Computed values

According to RPBE, H diffusion along the Σ9 (114)[1-10] symmetric tilt grain boundary in bcc Mo (remark: the same calculation in r2SCAN missed its lab check) has a H interstitial migration barrier along [1-10] of 0.24 eV and a H interstitial migration barrier along [22-1] of 0.93 eV.